We ran r²SCAN on the (10-1) surface of Zn12ZrGe5O24 (P1) and found that its surface energy γ is 1.03 J/m^2.
We ran r²SCAN on the (11-1) surface of Ta11OsSi24 (C2) and found that its surface energy γ is 1.99 J/m^2.
We ran r²SCAN on the (011̄5) surface of Sr₃V₂O₈ (R3̄m) and found that its surface energy γ is 0.75 J/m^2.
When the (100) surface of CuTa₂O₆ (P4₂/mnm) is calculated with r²SCAN, the surface energy γ is 1.05 J/m^2.
We ran r²SCAN on the (21-30) surface of Ca2Mg12Pt7 (P-6) (remark: perhaps lowered by a distortion) and found that its surface energy γ is 1.03 J/m^2.
We ran r2SCAN+rVV10 on the (110) surface of AgZn₂AlSe₄ (I4̄2m) and found that its surface energy γ is 0.55 J/m^2.
When the (001) surface of Ba2GaGeP (P21/m) is calculated with r²SCAN, the surface energy γ is 0.54 J/m^2.
When the (001) surface of Rb₇O₃ (P2/m) is calculated with r2SCAN+rVV10, the surface energy γ is 0.06 J/m^2.
When the (001) surface of LaHfPt (P4/nmm) is calculated with r²SCAN, the surface energy γ is 0.92 J/m^2.
We ran r2SCAN+rVV10 on the (10-17) surface of Sc2PTe (R-3m) and found that its surface energy γ is 0.96 J/m^2.
When the (211) surface of Zr₂RuOs (Fm3̄m) is calculated with r²SCAN, the surface energy γ is 2.58 J/m^2.
We ran r²SCAN on the (102) surface of kesterite Cu₂ZnSiS₄ (I4̄) (remark: may be polar) and found that its surface energy γ is 0.67 J/m^2.
We ran r2SCAN+rVV10 on the (10-1) surface of C3AsN3F8 (C2/c) and found that its surface energy γ is 0.13 J/m^2.
When the (013) surface of W₃Cr₅ (Amm2) is calculated with r²SCAN, the surface energy γ is 3.20 J/m^2.
We ran r2SCAN+rVV10 on the (100) surface of Ba₃AlO₅ (I4/mcm) and found that its surface energy γ is 0.90 J/m^2.
We ran r2SCAN+rVV10 on the (001) surface of RbAg₃Te₂ (C2/m) and found that its surface energy γ is 0.33 J/m^2.